r2SCAN gives Hf₃PbB₅ (space group No. 166) a volume per atom of 13 Å3/atom.